DFT results

Task: estimate the r²SCAN result for Fe4Ni15Ru [P4/mmm].
Answer: free-carrier plasma frequency 5.31 eV, rms electron group velocity at EF 4.18 ×10⁵ m/s, product of resistivity and mean free path 10.0 ×10⁻¹⁶ Ω m², minimum plasma frequency 5.03 eV, ωp,max 5.44 eV and resistivity × MFP along the best axis 9.35 ×10⁻¹⁶ Ω m²

Q: What does r²SCAN give for Ba3Rh3In [Cmcm]?
A: The free-carrier plasma frequency is 2.38 eV, the rms electron group velocity at EF is 3.39 ×10⁵ m/s, the product of resistivity and mean free path is 31.9 ×10⁻¹⁶ Ω m², the minimum plasma frequency is 1.94 eV, the ωp,max is 2.98 eV and the resistivity × MFP along the best axis is 21.5 ×10⁻¹⁶ Ω m².

Q: What does r²SCAN give for Ag2SrBa8 [C2/m]?
A: The free-carrier plasma frequency is 1.32 eV, the rms electron group velocity at EF is 1.94 ×10⁵ m/s, the product of resistivity and mean free path is 59.8 ×10⁻¹⁶ Ω m², the minimum plasma frequency is 1.23 eV, the ωp,max is 1.46 eV and the resistivity × MFP along the best axis is 49.5 ×10⁻¹⁶ Ω m².

Task: estimate the r2SCAN+rVV10 result for Au2AsTe [Cm].
Answer: free-carrier plasma frequency 4.23 eV, rms electron group velocity at EF 7.16 ×10⁵ m/s, product of resistivity and mean free path 21.5 ×10⁻¹⁶ Ω m², minimum plasma frequency 2.01 eV, ωp,max 5.61 eV and resistivity × MFP along the best axis 12.6 ×10⁻¹⁶ Ω m²

Task: estimate the r²SCAN result for CrRhPt4 [Fddd].
Answer: free-carrier plasma frequency 3.31 eV, rms electron group velocity at EF 2.07 ×10⁵ m/s, product of resistivity and mean free path 10.5 ×10⁻¹⁶ Ω m², minimum plasma frequency 2.80 eV, ωp,max 3.93 eV and resistivity × MFP along the best axis 8.14 ×10⁻¹⁶ Ω m²

Task: estimate the r²SCAN result for CuAu2Si [Imm2].
Answer: free-carrier plasma frequency 5.14 eV, rms electron group velocity at EF 8.07 ×10⁵ m/s, product of resistivity and mean free path 15.9 ×10⁻¹⁶ Ω m², minimum plasma frequency 4.33 eV, ωp,max 6.23 eV and resistivity × MFP along the best axis 11.3 ×10⁻¹⁶ Ω m²

Task: estimate the r2SCAN+rVV10 result for Au2CuLa4Sb8 [I-42m].
Answer: free-carrier plasma frequency 4.32 eV, rms electron group velocity at EF 7.18 ×10⁵ m/s, product of resistivity and mean free path 21.4 ×10⁻¹⁶ Ω m², minimum plasma frequency 2.17 eV, ωp,max 5.06 eV and resistivity × MFP along the best axis 16.6 ×10⁻¹⁶ Ω m²

Task: estimate the r²SCAN result for SnPd9Mg2 [P4/mmm].
Answer: free-carrier plasma frequency 4.00 eV, rms electron group velocity at EF 3.26 ×10⁵ m/s, product of resistivity and mean free path 12.3 ×10⁻¹⁶ Ω m², minimum plasma frequency 3.52 eV, ωp,max 4.21 eV and resistivity × MFP along the best axis 11.9 ×10⁻¹⁶ Ω m²